DFT results

crystal & symmetry & case & functional & remark & result \\
\hline
C-type Y2O3 & - & copper replacing yttrium, +2 charge state, total spin 1, Y site with 6 bonds to O averaging 2.28 Å, approximate point group C1 & hybrid DFT (HSE06) & a lower, rearranged state exists & net spin on all the Cu atoms 0.00 electrons; net spin on all the O atoms 2.04 electrons; net spin on all the Y atoms -0.04 electrons \\
interstitial H near the interface of SiO2 on Si(001) (model 3) & - & 1.3 Å into the amorphous SiO2 from interface 1, bonded to 1 Si at charge +1, bonded to 1 Si at charge -1 & hybrid DFT (HSE06) & one site in one model & net spin moment (charge state +1) 0.00 μB; length of the H atom's shortest bond, to Si (charge state +1) 1.465 Å; intrinsic atomic orbital (IAO) charge of the H atom (charge state +1) -0.10 e \\
aqueous oxidation of the Si-P bond of SiH2(OH)-PH2 (a cluster model of phosphorus-doped silicon) by H2O2 with F⁻ & - & stepwise oxidation by 1 molar preassociated etchant with 3 added explicit waters & ωB97M-V/SMD//B3LYP-D4 & this method missed its lab check & gas-phase electronic part of the Gibbs energy barrier at 25 °C -44.7 kJ/mol; continuum solvation part of the Gibbs energy barrier at 25 °C 80.7 kJ/mol; zero-point part of the Gibbs energy barrier at 25 °C -3.2 kJ/mol; thermal enthalpy part of the Gibbs energy barrier at 25 °C -0.2 kJ/mol; entropic (-TΔS) part of the Gibbs energy barrier at 25 °C 48.8 kJ/mol \\
monoclinic HfO2 & P2_1/c, monoclinic & carbon–indium defect pair (C_O–In_Hf), most stable geometry for each charge state & DD-r2SCAN & the pair may not be bound; its two charges lie on unlike sites or axes; not checked against measurements & transition level above valence band (0/-3) 3.77 eV; pressure coefficient of the transition level's height above the valence band (0/-3) 21 meV/GPa; pressure coefficient of the transition level's depth below the conduction band (0/-3) -13 meV/GPa \\